{"formula": "Fe3Ir2Pt4Ni3", "sg": "P2/m", "xc": "PBEsol", "⟨d⟩ from the Ir site to its 12 NNs [Å]": 2.636}
{"formula": "IrCo2Ni2", "sg": "C2/m", "xc": "r²SCAN", "⟨d⟩ from the Ir site to its 12 NNs [Å]": 2.567}
{"formula": "Cu9Ir2Ni3Pt", "sg": "Cm, No. 8", "xc": "PBEsol", "⟨d⟩ from the Ir site to its 12 NNs [Å]": 2.603}
{"formula": "Al5IrTi2", "sg": "C2/m, No. 12", "xc": "r²SCAN", "⟨d⟩ from the Ir site to its 12 NNs [Å]": 2.787}
{"formula": "Cu2IrNi4", "sg": "C2/m, No. 12", "xc": "r²SCAN", "⟨d⟩ from the Ir site to its 12 NNs [Å]": 2.536}